Computed values

crystal & symmetry & theory & average DOS within approximately ±0.2 eV of the Fermi level [states/eV per atom] & average Fermi velocity [10⁵ m/s] \\
\hline
rock-salt InSe & Fm-3m & PBE & 0.520 & 8.070 \\